Simulation summary

DFT (r2SCAN) run on orthorhombic VWAl intermetallic (Cmcm) finished: electric field gradient V_zz at Al = -2.35 ×10²¹ V/m², η_Q(Al) = 0.30, abs(C_Q) for Al = 8.32 MHz, frequency of the uppermost Al NQR line = 2.45 MHz
r2SCAN+rVV10 run on rhombohedral strontium rhodium silicide (Sr2RhSi) (R3m) finished: number of electrons in occupied 4d states per Rh atom = 8.7, band center ε_4d − E_F of occupied Rh states = -2.63 eV, number of electrons in occupied 3p states per Si atom = 3.2, band center ε_3p − E_F of occupied Si states = -2.80 eV
DFT (r2SCAN) run on monoclinic Ni2RhIr intermetallic (Cm) finished: Ni–Ir nearest-neighbor distance = 2.55 Å, Ni–Rh nearest-neighbor distance = 2.55 Å
DFT (r2SCAN) run on tetragonal Zr5CN4 (I4/m) finished: stiffness coefficient c16 = 29.5 GPa